DFT results

crystal & symmetry & system & functional & remark & result \\
\hline
Mo$_{5}$VGe$_{2}$ & #115 & neutral missing vanadium atom (Va$_{V}$), 32-atom cell, from the pure elements & r2SCAN & doubtful & formation enthalpy 2.65 eV \\
Cu2PSe4 & I-42m & - & PBEsol & - & B$_{0}$ 39 GPa \\
Ta$_{5}$BGe$_{3}$ & #193 & neutral C interstitial (C$_{i}$), 36-atom cell & r2SCAN & - & electronic density of states near the Fermi level (within about 0.4 eV) 0.386 states/eV per atom \\
Ta3Mo2Rh & Cmmm & - & r2SCAN & - & electronic density of states near the Fermi level (within about 0.2 eV) 0.402 states/eV per atom \\
AlSb & F-43m & Ni substituting for Al, 1 in 27 & DSH & doubtful: the k-mesh, or the interpolation on it, may be too coarse & total spin magnetic moment of the cell 3 Bohr magnetons; largest atomic spin magnetic moment 1.705 Bohr magnetons \\
Ti2CrIr & P4/mmm & - & optPBE-vdW & - & volume 14.4 Å³ per atom \\
ZnHf$_{4}$ & #69 & - & r2SCAN & - & volume 20.7 Å³ per atom \\
GaZnMg$_{6}$ & #69 & Au atom occupying a Mg lattice site (Au$_{Mg}$) (next to 2 Ga, 8 Mg and 2 Zn), 1 in 24 & PBEsol & doubtful: it relaxed to a cell whose proportions differ from the given one's by over 8% & electronic density of states near the Fermi level (within about 0.4 eV) 0.394 states/eV per atom \\
Ag$_{2}$PtRh$_{2}$Pd & #12 & - & r2SCAN & - & electronic density of states near the Fermi level (within about 0.4 eV) 1.204 states/eV per atom; energy relative to the composition-weighted average of RhPtAg and PdRhAg in their P2/m forms -3.082 meV atom⁻¹ \\
MgYRh2SnSi & C2/m & - & BEEF-vdW & doubtful: it includes the strain energy of another functional's geometry & energy relative to the composition-weighted average of MgYRh$_{2}$Sn$_{2}$ and MgYRh$_{2}$Si$_{2}$ in their P$\bar{3}$m1 forms -20.38 meV atom⁻¹ \\
Al$_{8}$CuCo$_{5}$Ni$_{2}$ & #38 & - & PBEsol & - & net spin moment 0.07 μB per atom \\
GaIn$_{5}$P$_{3}$As$_{3}$ & #8 & neutral missing As atom (v$_{As}$) (site 2 of 3), 36-atom cell, from the pure elements & r2SCAN & doubtful & formation enthalpy 2.98 eV \\
NbMoVS$_{6}$ & - & neutral missing S atom (Va$_{S}$) (next to 1 Mo and 2 Nb) in a sheet, 27-atom cell & r²SCAN+rVV10 & doubtful & electron affinity χ 6.05 eV \\
ordered In$_{0.5}$Ga$_{0.5}$S$_{0.5}$Se$_{0.5}$ & #31 & neutral missing Ga atom (v$_{Ga}$), 32-atom cell, from the pure elements & PBEsol & - & formation enthalpy 3.20 eV \\
YPd4Sb2 & P42/mnm & (001) surface, 10.8 Å film & r2SCAN & - & work function φ 4.48 eV \\
lithium iron(II) phosphate & #63 & Ga atom occupying a Fe lattice site (Ga$_{Fe}$), 1 in 4 & r2SCAN & doubtful: the reference from which the result counts may be unsound & ΔE$_{sub}$ 1.11 eV \\